H at the Σ5 symmetric tilt GB in bcc W with boundary plane (210) and tilt axis [001] (interstitial, 1.11 solute atoms per nm²) was studied in LAK + Landauer transport (remark: the same calculation in r2SCAN missed its lab check on pure metals' clean boundaries; may not be converged), where its added area-specific resistance vs. the undoped boundary equals 0 fΩ m², its areal resistance equals 1.59 fΩ m², its electron reflection coefficient R (mean) equals 54.2 % and its area-normalized Landauer conductance equals 0.3416 ×10¹⁵ S/m².
the reaction AlCpCl* → Al(Cp)* + Cl* on Al/Ru-terminated RuAl(110) was studied in rev-vdW-DF2 (remark: this method missed its lab check; an adsorbate's ring lies on the surface, and has nearly left its metal), where its energy barrier for the surface reaction from the adsorbed initial state equals 0.42 eV.
The vacancy–magnesium complex (V_{O}–Mg_{Hf}) in HZO in No. 7 (on the O site with 2 Hf + 1 Zr neighbours at a mean 2.11 Å, net spin 1 μB at charge +1 and 0 μB at charge 0) was studied in DD-r2SCAN (remark: one charge is never the lowest (negative U)), where its ΔQ in the one-dimensional configuration coordinate diagram (+1/0) equals 2.78 amu^½ Å and its peak atomic displacement for the +1/0 charge-state pair equals 0.18 Å.
Within DD-r2SCAN, Sc on Zr's site next to Si on Zr's site in monoclinic ZrO2 in P21/c (in its lowest form at each charge) (remark: not checked against measurements) is found to have a lowest principal value of the force dipole tensor at defect charge q = -1, Fermi level at the top of the valence band (positive when it dilates the crystal) of -8.1 eV, a P2 (principal elastic dipole components ordered P1 ≤ P2 ≤ P3, positive = expansive), q = -1, EF = E_VBM of 2.0 eV and an elastic dipole tensor, max. principal value (q = -1, EF at VBM, > 0 for expansion) of 8.6 eV.
a free-standing (10-10) film of 6 cation layers cut from wurtzite (P63mc) AlN (3×2 cell, bare, doped with 1 Ga for Al per 92 Å² cell, dopants in the middle layers) was studied in one-shot HSE06 on r2SCAN+rVV10 orbitals and geometries (remark: not checked against measurements; the k-mesh can miss a band edge), where its mean ionization potential (IP) of the top and bottom surfaces equals 6.45 eV, its depth of the conduction band minimum below the vacuum level, averaged over both faces equals 2.49 eV and its computed band-gap energy (counting any surface states) equals 3.97 eV.
Gallium-site sodium in hexagonal gallium(III) nitride (charge 0, Cs but nearly C3v symmetry, local vibrational mode: the highest of 4, mainly a stretch of N-Na, in a phonon gap) was studied in RPBE at r2SCAN's lattice (remark: its lab check passed, but had no case like this), where its harmonic vibrational wavenumber equals 496 cm^-1.
The reaction In-O + H2 → In-H + H-O of one molecule with one In-O bond in In2O3 in the amorphous state (at one 2.11 Å bond picked as typical, with the attacked In bonded to 5 O, and the leaving O to 4 In at angles of 99°, 117° and 126° to the bond) was studied in r2SCAN+rVV10 (remark: not checked against measurements; a learned potential made the glass; other bonds change too; the search is unsure in glasses with a metal), where its E(pre-reaction complex) − E(empty glass) − E(free molecule) equals 1.36 eV.
the aqueous-phase hydrolysis of the In-N linkage by H3O⁺ in the InF2(H2O)-NHIn(OH)2(H2O) cluster representing InN (3 further explicit waters, etchant at 1 mol/L, hydrolysis) was studied in LC-ωPBE-D3(BJ)/SMD//B3LYP-D4 (remark: this method missed its lab check; includes the metal's uptake of water; the metal may hold too few waters; forms with a further bridge, which can be much lower, were left out), where its G_rel of the reactant complex (RC) at 25 °C, with the infinitely separated reactants set to zero equals -68.4 kJ mol⁻¹, its ΔG(TS) relative to separated reactants (In–N bond breaking, H transfer, 25 °C) equals 9.4 kJ mol⁻¹ and its Gibbs free energy of the product complex relative to the separated reactants at 25 °C equals -70.2 kJ mol⁻¹.